With PBE+D3(BJ), we obtain for Mo2ReS3Se3 (Cm) a density of states within about 0.2 eV of the Fermi level of 0.463 states/eV per atom.